Computed values

Crystal	Symmetry	Case	Functional	Remark	Result
MgFeIrO6	P-31c, No. 163	-	r²SCAN+U	-	pressure derivative of the highest mode frequency 3.5 cm-1/GPa; mode Grüneisen parameter γ(ω_max) 0.78; lowest mode Grüneisen parameter γi, excluding modes below 50 cm-1 0.08; K 167 GPa
ordered MgSnAs0.5P1.5	C2, No. 5	-	r²SCAN+rVV10 and r²SCAN	signs depend on the cell's orientation	d34 coefficient 2.3 pC/N; d36 coefficient 1.8 pC/N
ordered Ba0.5Ca0.5O	Pnma, No. 62	p-type carriers	HSE06 + SOC	-	thermoelectric power (TEP) at room temperature with doping of 1e+18 per cubic centimetre 584 μV K⁻¹; thermoelectric power (TEP) at room temperature with doping of 1e+19 per cubic centimetre 387 μV K⁻¹; thermoelectric power (TEP) at room temperature with doping of 1e+20 per cubic centimetre 202 μV K⁻¹; thermoelectric power (TEP) at room temperature with doping of 1e+21 per cubic centimetre 69 μV K⁻¹
Li2La2Ti3O10	I4/mmm	holes	r²SCAN + SOC	-	thermoelectric power (TEP) at 600 K with doping of 1e+18 per cubic centimetre 832 μV K⁻¹; thermoelectric power (TEP) at 600 K with doping of 1e+19 per cubic centimetre 634 μV K⁻¹; thermoelectric power (TEP) at 600 K with doping of 1e+20 per cubic centimetre 436 μV K⁻¹; thermoelectric power (TEP) at 600 K with doping of 1e+21 per cubic centimetre 238 μV K⁻¹
Mg2ZrSnO6	R3, No. 146	conduction electrons	r²SCAN + SOC	-	thermoelectric power (TEP) at room temperature with doping of 1e+18 per cubic centimetre -437 μV K⁻¹; thermoelectric power (TEP) at room temperature with doping of 1e+19 per cubic centimetre -252 μV K⁻¹; thermoelectric power (TEP) at room temperature with doping of 1e+20 per cubic centimetre -146 μV K⁻¹; thermoelectric power (TEP) at room temperature with doping of 1e+21 per cubic centimetre -72 μV K⁻¹
KLiThSe3	Cmcm, No. 63	at T = 300 K	r²SCAN+rVV10	-	lattice thermal conductivity along the a axis 2.6 W/m-K; κL along b 0.46 W/m-K; lattice thermal conductivity along the c axis 1.7 W/m-K
RhGe4	P3121, No. 152	-	r2SCAN	-	Drude plasma energy 2.4 eV; ⟨v_F²⟩^(1/2) 0.35 ×10⁶ m/s; logarithmic moment ωln of the Eliashberg function 14 meV; λ-weighted rms phonon frequency √⟨ω²⟩ 17 meV; Eliashberg function moment 2∫ω α²F(ω) dω 170 meV²; phonon energy at 50% of the integrated e-ph coupling strength λ 15 meV
FrAs4O6Cl	P6/mmm, No. 191	at T = 300 K	r²SCAN+rVV10	-	median speed of the phonons responsible for heat conduction along the hardest heat-flow direction 2.2 km/s; median τ of heat-carrying phonons along the direction of lowest κ 15 ps